First-principles data

crystal	case	method	remark	result
surface decomposition of SiCl3F* to SiCl2F* + Cl* on the Si termination of NbSi2(10-12)	-	RPBE//rev-vdW-DF2	-	energy of the activated complex relative to the reactant in the gas phase 0.95 eV
the reaction HCOOH* → HCOO* + H* on Mo(110) precovered with 5.3 Cl per nm²	1.12 nm² cell	RPBE//rev-vdW-DF2	the barrier may be too high, as the path starts above the reactants' lowest state; the layer rearranges into a higher form than its reference, and a lower one may exist; any barrier to entering the layer is left out	energy of the activated complex relative to the reactant in the gas phase 0.38 eV
reaction Ru(dmbd)(CO)3* → Ru(dmbd)(CO)2* + CO* on Ru(0001) precovered with 0.6 dmbd per nm²	1.59 nm² cell, dmbd: 2,3-dimethylbutadiene	rev-vdW-DF2	this method missed its lab check on clean surfaces' barriers	energy of the activated complex relative to the reactant in the gas phase -3.56 eV; transition-state destabilization relative to the clean surface, both energies referenced to the gas (positive = less stable) 0.01 eV
the reaction Rh(C2H4)2(Cp)* → Rh(C2H4)(Cp)* + C2H4* on Rh(111) precovered with 5.1 H per nm²	1.57 nm² cell	RPBE//rev-vdW-DF2	a lower path, on which other bonds change too, may exist; any barrier to entering the layer is left out; only an estimate, as no saddle converged	energy of the activated complex relative to the reactant in the gas phase 1.32 eV
surface reaction MoCl5_ad → MoCl4_ad + Cl_ad on Si-terminated MoSi2(112) (tetragonal phase) in the presence of 7.3 coadsorbed H per nm²	A = 1.24 nm²	RPBE//rev-vdW-DF2	the surface itself rearranges; the layer rearranges into a higher form than its reference, and a lower one may exist	energy of the activated complex relative to the reactant in the gas phase -0.11 eV
reaction Ir(acac)3* → Ir(CH3C(O)CC(CH3)O)(acac)2* + H* on Ir(111) precovered with 1.2 acac per nm²	1.61 nm² cell, acac: acetylacetonate	rev-vdW-DF2	this method missed its lab check on clean surfaces' barriers; any barrier to entering the layer is left out	energy of the activated complex relative to the reactant in the gas phase -1.38 eV
the reaction Ni(CO)4* → Ni(CO)3* + CO* on Ni/Si-terminated NiSi(111) precovered with 2.6 H per nm²	1.16 nm² cell	optB88-vdW//rev-vdW-DF2	the same calculation in rev-vdW-DF2 missed its lab check on clean surfaces' barriers; only an estimate, as no saddle converged	energy of the activated complex relative to the reactant in the gas phase -0.80 eV
the reaction AlF2I* → AlFI* + F* on Al/Rh-terminated RhAl(110)	-	RPBE//rev-vdW-DF2	-	energy of the activated complex relative to the reactant in the gas phase -0.69 eV
breakdown of surface-bound Al(C2H5)3 to adsorbed Al(C2H5)2 and C2H5 fragments on Al-terminated θ-CuAl2(001) already covered by 1.1 × 10¹⁴ acac ligands/cm²	1.83 nm² cell, acac: acetylacetonate	rev-vdW-DF2	this method missed its lab check on clean surfaces' barriers	energy of the activated complex relative to the reactant in the gas phase -1.15 eV
reaction AlH3(N(CH3)3)* → AlH3* + N(CH3)3* on Al-terminated RuAl(100) precovered with 14.9 Al per nm²	A = 1.07 nm²	optB88-vdW//rev-vdW-DF2	the same calculation in rev-vdW-DF2 missed its lab check on clean surfaces' barriers; the barrier may be far too high, as the path may not begin at the reactant's lowest pose; the layer is metastable; only an estimate, as no saddle converged	energy of the activated complex relative to the reactant in the gas phase -0.51 eV; transition-state destabilization relative to the clean surface, both energies referenced to the gas (positive = less stable) 0.82 eV
the reaction Al(CH3CH(CH2)CH3)2(CH3)* → Al(CH3CH(CH2)CH3)(CH3)* + CH3CH(CH2)CH3* on Al-terminated Al3Ta(110)	-	rev-vdW-DF2	this method missed its lab check; the saddle has no imaginary mode on a rigid slab; the path may not begin at the reactant's pose	energy of the activated complex relative to the reactant in the gas phase -1.18 eV
the reaction SiF2I2* → SiFI2* + F* on Si-terminated C54-TiSi2(111)	-	RPBE//rev-vdW-DF2	a lower path, on which other bonds change too, may exist; only an estimate, as no saddle converged	energy of the activated complex relative to the reactant in the gas phase 1.34 eV